GdO (gadolinium oxide) (space group P3m1) by r²SCAN+rVV10 -> Debye-averaged speed of sound 2.42 km/s, maximum sound velocity over all directions 4.54 km/s, lowest elastic wave velocity along any direction 1.88 km/s, Zac (polycrystalline) 35.4 MRayl, minimum lattice thermal conductivity at 300 K (Cahill model) 0.67 W/m·K
Sr₁₂BiTa₇O₃₂ (strontium bismuth tantalum oxide) (space group P1) by DFT-r2SCAN -> Debye-averaged speed of sound 2.75 km/s, maximum sound velocity over all directions 5.33 km/s, lowest elastic wave velocity along any direction 1.85 km/s, Zac (polycrystalline) 30.0 MRayl, minimum lattice thermal conductivity at 300 K (Cahill model) 0.80 W/m·K
Zr₇TiNi₈BAs₇ (space group Cm) by DFT-r2SCAN (remark: metallic, and in good metals electrons carry most of the heat) -> Debye-averaged speed of sound 3.54 km/s, maximum sound velocity over all directions 6.25 km/s, lowest elastic wave velocity along any direction 2.82 km/s, Zac (polycrystalline) 46.8 MRayl, minimum lattice thermal conductivity at 300 K (Cahill model) 0.99 W/m·K
beta-SrCN₂ by r²SCAN+rVV10 -> Debye-averaged speed of sound 1.52 km/s, maximum sound velocity over all directions 7.02 km/s, lowest elastic wave velocity along any direction 0.54 km/s, Zac (polycrystalline) 15.6 MRayl, minimum lattice thermal conductivity at 300 K (Cahill model) 0.66 W/m·K
CaBe₂As₂ (calcium beryllium arsenide) (space group P3̄m1) by r²SCAN+rVV10 -> Debye-averaged speed of sound 4.10 km/s, maximum sound velocity over all directions 6.66 km/s, lowest elastic wave velocity along any direction 3.12 km/s, Zac (polycrystalline) 24.4 MRayl, minimum lattice thermal conductivity at 300 K (Cahill model) 0.98 W/m·K
Hf₃Zr₃O₁₀Se₂ (space group Pc) by r²SCAN+rVV10 -> Debye-averaged speed of sound 3.82 km/s, maximum sound velocity over all directions 6.76 km/s, lowest elastic wave velocity along any direction 3.10 km/s, Zac (polycrystalline) 51.9 MRayl, minimum lattice thermal conductivity at 300 K (Cahill model) 1.15 W/m·K
Zn₁₄AuHf₁₃O₄₂ (zinc gold hafnium oxide) (space group P1) by DFT-r2SCAN -> Debye-averaged speed of sound 3.44 km/s, maximum sound velocity over all directions 6.11 km/s, lowest elastic wave velocity along any direction 2.95 km/s, Zac (polycrystalline) 49.3 MRayl, minimum lattice thermal conductivity at 300 K (Cahill model) 1.12 W/m·K
La₃B₃N (space group P1̄) by DFT-PBEsol (remark: metallic, and in good metals electrons carry most of the heat) -> Debye-averaged speed of sound 2.96 km/s, maximum sound velocity over all directions 5.45 km/s, lowest elastic wave velocity along any direction 2.08 km/s, Zac (polycrystalline) 28.0 MRayl, minimum lattice thermal conductivity at 300 K (Cahill model) 0.75 W/m·K
Y₆Zr₃N₈F₂ (space group R3̄m) by r²SCAN+rVV10 (remark: metallic, and in good metals electrons carry most of the heat) -> Debye-averaged speed of sound 4.43 km/s, maximum sound velocity over all directions 7.57 km/s, lowest elastic wave velocity along any direction 3.38 km/s, Zac (polycrystalline) 41.7 MRayl, minimum lattice thermal conductivity at 300 K (Cahill model) 1.20 W/m·K
CsSc₁₆Te₂₀ (cesium scandium telluride) (space group P6̄m2) by r²SCAN+rVV10 (remark: metallic, and in good metals electrons carry most of the heat) -> Debye-averaged speed of sound 1.62 km/s, maximum sound velocity over all directions 3.68 km/s, lowest elastic wave velocity along any direction 1.02 km/s, Zac (polycrystalline) 13.9 MRayl, minimum lattice thermal conductivity at 300 K (Cahill model) 0.33 W/m·K
CrZr₃₁O₁₅N₃₃ (space group P1) by DFT-r2SCAN -> Debye-averaged speed of sound 4.55 km/s, maximum sound velocity over all directions 7.81 km/s, lowest elastic wave velocity along any direction 3.80 km/s, Zac (polycrystalline) 43.5 MRayl, minimum lattice thermal conductivity at 300 K (Cahill model) 1.25 W/m·K
PbCu₁₆Be₇Ge₇SiTe₃₂ (space group P1) by DFT-r2SCAN -> Debye-averaged speed of sound 2.41 km/s, maximum sound velocity over all directions 4.19 km/s, lowest elastic wave velocity along any direction 1.81 km/s, Zac (polycrystalline) 23.1 MRayl, minimum lattice thermal conductivity at 300 K (Cahill model) 0.50 W/m·K